{"compound": "(110)-oriented AgSn2Te3 surface", "space_group": "P4/mmm", "method": "r2SCAN", "surface formation energy [J/m²]": 0.26}
{"compound": "(100)-oriented MgNb35N18 surface", "space_group": "Cm", "method": "r2SCAN", "surface formation energy [J/m²]": 2.97}
{"compound": "SrCrO3 (strontium chromite)", "space_group": "P4/mmm", "system": "(101) slab", "method": "r2SCAN", "surface formation energy [J/m²]": 0.88}
{"compound": "(0001)-oriented Zr3Tl2B4 surface", "space_group": "R-3m", "method": "r2SCAN", "remark": "perhaps lowered by a distortion", "surface formation energy [J/m²]": 0.70}
{"compound": "Li2Ba2AgAsTe2", "space_group": "P-3m1", "system": "(01-16) surface", "method": "r2SCAN+rVV10", "surface formation energy [J/m²]": 0.55}
{"compound": "(01-18)-oriented ScTiCu2As3 surface", "space_group": "R3m", "method": "r2SCAN", "surface formation energy [J/m²]": 0.69}
{"compound": "(110)-oriented MnRhGe surface", "space_group": "Ima2", "method": "r2SCAN", "surface formation energy [J/m²]": 1.56}
{"compound": "(013)-oriented TaOsIr surface", "space_group": "Pnma", "method": "r2SCAN", "surface formation energy [J/m²]": 2.64}
{"compound": "(10-1)-oriented Rb11Hg(COS)(OCN)11 surface", "space_group": "P1", "method": "r2SCAN", "surface formation energy [J/m²]": 0.17}
{"compound": "(100)-oriented fcc actinium surface", "method": "r2SCAN", "surface formation energy [J/m²]": 0.63}
{"compound": "Rh3In6Te", "space_group": "Fmm2", "system": "(311) surface", "method": "r2SCAN", "surface formation energy [J/m²]": 0.96}
{"compound": "La6Rh5", "space_group": "P-31m", "system": "(10-10) surface", "method": "r2SCAN", "surface formation energy [J/m²]": 0.98}
{"compound": "(116)-oriented Ni2GaSi2 surface", "space_group": "I4/mmm", "system": "spin-unpolarized", "method": "r2SCAN", "surface formation energy [J/m²]": 0.64}
{"compound": "(1-10)-oriented Al5Cr2V5O18 surface", "space_group": "P-1", "method": "r2SCAN", "surface formation energy [J/m²]": 1.59}
{"compound": "Ag3As2O7", "space_group": "C2/c", "system": "(111) surface", "method": "r2SCAN", "remark": "perhaps lowered by a distortion", "surface formation energy [J/m²]": 0.47}
{"compound": "(20-21)-oriented CoSn surface", "space_group": "P6/mmm", "method": "r2SCAN", "surface formation energy [J/m²]": 1.22}
{"compound": "(100)-oriented Ni3GeN surface", "space_group": "Pm-3m", "system": "spin-unpolarized", "method": "r2SCAN", "surface formation energy [J/m²]": 0.69}
{"compound": "(31-1)-oriented Ba2Cu2ThS5 surface", "space_group": "C2/m", "method": "r2SCAN", "surface formation energy [J/m²]": 0.47}
{"compound": "CsSc3ReRuSn", "space_group": "I4/mmm", "system": "(001) surface", "method": "r2SCAN", "surface formation energy [J/m²]": 0.07}
{"compound": "CuAlMo2O8", "space_group": "P-1", "system": "(011) surface", "method": "r2SCAN", "surface formation energy [J/m²]": 0.33}
{"compound": "(011)-oriented Na4Ag4GaAl7O16 surface", "space_group": "P1", "method": "r2SCAN", "remark": "may be polar", "surface formation energy [J/m²]": 1.32}
{"compound": "(001)-oriented Sc3As2Te surface", "space_group": "I4/mmm", "method": "r2SCAN", "surface formation energy [J/m²]": 0.47}
{"compound": "(110)-oriented Zr24RuW7N48 surface", "space_group": "Cm", "method": "r2SCAN", "remark": "may be polar", "surface formation energy [J/m²]": 1.77}
{"compound": "ScTiCo2Si2", "space_group": "P21/m", "system": "(201) surface", "method": "r2SCAN", "surface formation energy [J/m²]": 2.03}